{"formula": "wurtzite Al0.75Sc0.25N alloyed with Ca and Zr at 2.08% and 2.08% of the cation sites, respectively", "case": "stress-free, one quasi-random Al34Sc12ZrCaN48 cell", "xc": "HSE06 on r2SCAN+rVV10 geometries", "remark": "this method missed its lab check", "calculated energy gap (counting any defect levels) [eV]": 4.67}
{"formula": "α-quartz SiO2", "sg": "P3221", "case": "interstitial O, charge +1, spin 1/2, about C1 symmetry, nucleus: O with 2 Si at 1.58 to 1.64 Å, 3.59 Å from the atom with the most spin", "xc": "PBEsol on HSE06 geometries", "Fermi contact hyperfine coupling a_iso of ¹⁷O [MHz]": -0.41, "anisotropic ¹⁷O hyperfine coupling constant b (A∥ = a + 2b) [MHz]": -6.61, "¹⁷O quadrupolar coupling constant CQ [MHz]": -4.88, "Voronoi spin population of the atom [electrons]": 0.037}
{"formula": "vacancy-compensated Ca-doped Pca2₁ Hf0.5Zr0.5O2, Ca on 3.12% of cation sites and vacancies on 1.56% of O sites", "case": "(111) film at 0% biaxial strain, one quasi-random Zr16Hf15CaO63 cell, uniform polarization reversal through the tetragonal structure", "xc": "HSE06 on r2SCAN+rVV10 geometries", "calculated energy gap (at the transition state) [eV]": 5.50}
{"formula": "amorphous multicomponent oxide with In, Ga and Zn cations in a mole ratio of 1:3:2", "case": "nearest metal to an H on metal at an O vacancy holding two H (charge 0)", "xc": "LAK on r2SCAN geometries", "remark": "such values missed their lab check; a learned potential made the glass; some sites aren't minima in HSE06; some sites include a lasting rearrangement of the glass", "magnitude of the ⁷¹Ga quadrupole coupling constant C_Q, averaged over 8 sites where the metal is Ga [MHz]": 18.3, "minimum magnitude of C_Q(⁷¹Ga) over 8 such Ga sites [MHz]": 8.1, "⁷¹Ga QCC magnitude (C_Q), max. of 8 sites where the metal is Ga [MHz]": 28.3, "standard deviation (1σ) of the magnitude of the ⁷¹Ga quadrupolar coupling constant C_Q over 8 sites where that atom is Ga [MHz]": 7.9}